r²SCAN predicts that La2TiIr4Si3 (space group P-4m2) has a blueshift of the highest-frequency Raman-active mode under 1% linear compression of 22.8 cm^-1.
r2SCAN+rVV10 gives NaDy2NbO6 (space group P21/c) a D_calc of 7.18 g/cm^3 and a decomposition energy ΔE_d (compound minus competing phases) of 39 meV/atom.
r2SCAN, at 300 K with vibrations predicts that Ag6ZnSi (space group P-6m2) has a phonon-corrected volume V at 300 K from the r2SCAN meta-GGA of 16.93 Å3/atom.
r²SCAN predicts that Fe3ScO6 (space group Ia-3) has a D_calc of 4.78 g/cm^3, a decomposition energy ΔE_d (compound minus competing phases) of 68 meV/atom and an E_coh of 5.67 eV/atom.
r²SCAN gives GaTi3Ge3TaO16 (space group Cmmm) a D_calc of 5.94 g/cm^3, a decomposition energy ΔE_d (compound minus competing phases) of 29 meV/atom and an E_coh of 5.99 eV/atom.
r²SCAN gives Pd5CdAs (space group P4/mmm) a formation energy of -0.42 eV/atom.
r²SCAN gives Pt2TiO6 (space group P-31m) a bulk elastic modulus of 236 GPa.
anisotropic Eliashberg theory in r2SCAN predicts that CrRu3B8 (space group P-6m2) (spin-orbit: if heavy) has an anisotropic Eliashberg T_c (r2SCAN, with any spin-orbit correction) of 0.0 K.
r2SCAN+rVV10 predicts that a (101)-oriented Ga2OCl4 surface (space group P-1) has a surface energy σ of 0.22 J/m2.
Boltzmann equation in the hybrid HSE06 predicts that MgPdF6 (space group R-3) (temperature: 300) has an orientationally averaged κ_ph at T = 300 K from the BTE with HSE06 force constants of 8.11 W/m·K, a smallest principal value of the HSE06 BTE lattice thermal conductivity tensor at 300 K of 7.19 W/m·K, a κ_L,max/κ_L,min at 300 K (HSE06, BTE) of 1.38, a HSE06 mean relative line width of the phonon modes at 300 K from the Peierls-Boltzmann equation of 2.15 % and a proportion of lattice thermal conductivity due to interband phonon tunnelling at 300 K (Boltzmann transport, HSE06) of 3.72 %.
r2SCAN+DMFT at 600 K with a fixed double counting, paramagnetic, with an assumed rate for phonons gives Tb2Fe3Al (space group P63/mmc) (double counting: fixed, bands: r2scan, kelvin: 600) a ρ_DMFT(600 K) of 136 μΩ cm.
r²SCAN predicts that spinel Co3S4 has a maximum local moment m_max of 2.02 μB, a magnetisation μ_0M of 0.00 T and an energy of the lowest non-ferromagnetic order relative to the ferromagnetic state of -123 meV per magnetic atom.
r²SCAN predicts that ZnGa2SnN4 (space group I-4) has an ion-clamped dielectric constant (r²SCAN) of 6.37.
r²SCAN predicts that a (110)-oriented monoclinic KLuW2O8 surface has an ionization potential of 6.94 eV.
r²SCAN predicts that BaLa4Si3O13 (space group P63) has an ion-clamped dielectric constant (r²SCAN) of 3.53.
r2SCAN+rVV10 predicts that LiRaN (space group Pnma) has a magnetic moment per atom of 0.00 μB per atom.
HSE06 gives CuGe2P3 (space group Cc) a calculated bandgap energy of 0.66 eV. Measurements on CuGe2P3 (phase not stated) find a band gap of 0.9 eV (298 K).
HSE06 with spin-orbit coupling where it matters, at 300 K gives ZnSi7P2 (space group P-4m2) (carriers: electrons) a HSE06 electron DOS mass of 1.30 m0.
r²SCAN gives Tb4CO3 (space group P2/c) a bulk elastic modulus of 154 GPa.
a learned potential, harmonic, on a structure that the potential relaxed and DFT didn't predicts that La2Zr2O7 (space group Fd-3m) has a wavenumber of the lowest-lying q = 0 optical phonon computed with an ML potential (negative for an unstable mode) of 62 cm^-1, a highest Γ-point phonon frequency without LO-TO splitting (machine-learning potential) of 752 cm^-1, a lowest vibrational wavenumber among modes that double the unit cell (machine-learned force field, negative when imaginary) of 64 cm^-1, a most negative phonon frequency (MLIP, 0 if no imaginary modes) of 0 cm^-1, a maximum phonon frequency (machine-learning potential) of 763 cm^-1 and an average phonon frequency from a machine-learning interatomic potential of 323 cm^-1.
Ziman's formula (on r2SCAN's electron-phonon coupling, with PBEsol's spin-orbit correction) gives Sc5As2Te4 (space group P2/m) (spin-orbit: if heavy) a phonon-limited TCR at 300 K (r2SCAN, including any SOC correction) of 0.376 % per K.
r²SCAN predicts that LiAl2PS2 (space group I-4m2) has a magnetic moment per atom of 0.00 μB per atom.
r²SCAN gives VMn (space group Pm-3m) a magnetic moment per atom of 0.10 μB per atom.
r²SCAN gives Hf2IrAl3 (space group R-3m) a shear elastic modulus of 107 GPa and an E of 263 GPa.